Computed values

When CrDyO4 zircon is calculated with DFT-PBE, the G-modulus is 46.4 GPa and the modulus of elasticity is 124 GPa.